Calculated properties

HfZrO4 (Pc), Ga_Hf–Ta_Hf center, polar orthorhombic phase, Hf and Zr in alternate (001) planes, charge -1, spin 1/2, about C1 symmetry, nucleus: O with 1 Ga at 2.06 Å, 2 Zr at 2.16 to 2.29 Å and 1 Ta at 2.25 Å, 2.25 Å from the atom with the most spin / DD-PBE0 on HSE06 geometries / isotropic hyperfine parameter a for ¹⁷O: -0.03 MHz / anisotropic ¹⁷O hyperfine coupling constant b (A∥ = a + 2b): -3.88 MHz / ¹⁷O quadrupole coupling constant: -2.17 MHz / spin density integrated over the atom's Voronoi cell: 0.036 electrons
monoclinic HfO2, Ca_Hf–W_Hf center, charge -1, spin 1/2, about C1 symmetry, nucleus: O with 1 W at 1.94 Å and 2 Hf at 2.14 to 2.16 Å, 1.94 Å from the atom with the most spin / r2SCAN on HSE06 geometries (remark: in a test radical the isotropic part was over 25% off the all-electron value) / isotropic hyperfine parameter a for ¹⁷O: -0.41 MHz / anisotropic ¹⁷O hyperfine coupling constant b (A∥ = a + 2b): -4.95 MHz
alpha-Al2O3, Os_Al defect, charge +3, spin 1, about C1 symmetry, nucleus: O with 3 Al at 1.92 to 2.13 Å and 1 Os at 1.96 Å, 1.96 Å from the atom with the most spin / DFT-HSE06 / isotropic hyperfine parameter a for ¹⁷O: -3.40 MHz / anisotropic ¹⁷O hyperfine coupling constant b (A∥ = a + 2b): 4.34 MHz / ¹⁷O quadrupole coupling constant: -3.66 MHz / asymmetry parameter η: 0.86 / spin density integrated over the atom's Voronoi cell: 0.092 electrons / s-orbital spin population in the atom's PAW sphere: 0.001 electrons
baddeleyite (ZrO2), Cr_Zr defect, charge 0, spin 1, about C1 symmetry, nucleus: O with 1 Cr at 1.88 Å and 2 Zr at 2.08 Å, 1.88 Å from the atom with the most spin / DFT-HSE06 / isotropic hyperfine parameter a for ¹⁷O: 1.26 MHz / anisotropic ¹⁷O hyperfine coupling constant b (A∥ = a + 2b): 4.08 MHz / ¹⁷O quadrupole coupling constant: -3.50 MHz / asymmetry parameter η: 0.48 / spin density integrated over the atom's Voronoi cell: 0.017 electrons / site-projected net spin of p character (PAW sphere): 0.001 electrons
beta-Ga2O3 (C2/m), Li on Ga's site, charge 0, spin 1, on the Ga site with 4 O at a mean 1.84 Å, about C1 symmetry, nucleus: O with 2 Ga at 1.89 to 2.01 Å and 1 Li at 1.94 Å, 2.98 Å from the atom with the most spin / DFT-HSE06 / isotropic hyperfine parameter a for ¹⁷O: -29.4 MHz / anisotropic ¹⁷O hyperfine coupling constant b (A∥ = a + 2b): -63.4 MHz / ¹⁷O quadrupole coupling constant: -12.6 MHz / asymmetry parameter η: 0.52 / spin density integrated over the atom's Voronoi cell: 0.834 electrons / s-orbital spin population in the atom's PAW sphere: 0.013 electrons